crystal & symmetry & system & theory & remark & formation enthalpy [eV] \\
\hline
Pb4SSeTe2 & R-3m & neutral Pb vacancy (next to 3 Se and 3 Te), 32-atom cell, from the pure elements & optB88-vdW & doubtful: it includes the strain energy of another functional's geometry & 2.33 \\
Al$_3$As$_2$Sb & No. 1 & neutral missing Al atom (site 3 of 6), 24-atom cell, μ$_i$ = μ$_i$(pure element) & SOGGA & doubtful & 2.84 \\
Ga$_8$P$_7$As & No. 1 & neutral missing Ga atom (site 2 of 8), 32-atom cell, μ$_i$ = μ$_i$(pure element) & HSE06 hybrid DFT & doubtful: it includes the strain energy of another functional's geometry & 5.15 \\
PtPdRb$_2$O$_4$ & #6 & neutral O vacancy (site 1 of 2), relative to the pure elements, supercell of 32 atoms & HSE06 hybrid DFT & doubtful: it includes the strain energy of another functional's geometry & 2.19 \\
Sc$_2$TiVO$_6$ & No. 146 & neutral missing vanadium atom, 40-atom cell, μ$_i$ = μ$_i$(pure element) & r2SCAN+D3(BJ)-ATM & not the ground state & 2.42 \\
Cs$_2$TcBr$_4$I$_2$ & No. 139 & neutral missing Cs atom, 36-atom cell, μ$_i$ = μ$_i$(pure element) & vdW-DF3-opt1 & doubtful: it includes the strain energy of another functional's geometry & 4.07 \\
Ba2CaAu3Sn4 & P-4m2 & neutral Ba interstitial, 30-atom cell, from the pure elements & DFT (PBEsol) & - & 0.89 \\
Fe14AlSi & P4/mmm & neutral Fe vacancy (site 5 of 5), 32-atom cell, from the pure elements & MACE-MPA-0 (machine-learned potential) & - & 1.70 \\
PtCuAl$_6$ & No. 123 & neutral missing Cu atom, 32-atom cell, μ$_i$ = μ$_i$(pure element) & r2SCAN meta-GGA & - & 0.43 \\
HfRh$_2$Zn & No. 123 & neutral Zn antisite on the Rh site, 32-atom cell, μ$_i$ = μ$_i$(pure element) & HSE06 hybrid DFT & doubtful: it includes the strain energy of another functional's geometry & 3.40 \\
Ba$_3$InSe$_4$Cl & No. 140 & neutral In interstitial, 36-atom cell, μ$_i$ = μ$_i$(pure element) & PET-OMat-S+D3(BJ) (machine-learned potential) & doubtful & 1.98 \\
MgNi$_4$Al$_8$ & No. 12 & neutral Ni antisite on the Al site (14-fold site), 26-atom cell, μ$_i$ = μ$_i$(pure element) & DFT-LDA & doubtful: it includes the strain energy of another functional's geometry & 0.15 \\
Nb$_7$Mo$_5$ & No. 65 & neutral missing Mo atom (next to 8 Nb), 24-site supercell, μ_Mo at the Mo-rich limit & DFT (PBEsol) & - & 3.19 \\
Sc$_2$RhGeSi & No. 12 & neutral missing Sc atom (6-fold site), 30-atom cell, μ$_i$ = μ$_i$(pure element) & r2SCAN meta-GGA & - & 3.21 \\
KBa$_2$BiO & No. 123 & neutral missing Bi atom, 40-atom cell, μ$_i$ = μ$_i$(pure element) & AM05 & doubtful: it includes the strain energy of another functional's geometry & 3.05 \\
BaCaIr$_2$N$_2$ & No. 115 & neutral missing Ba atom, 24-atom cell, μ$_i$ = μ$_i$(pure element) & PET-OMat-S (machine-learned potential) & - & 3.63 \\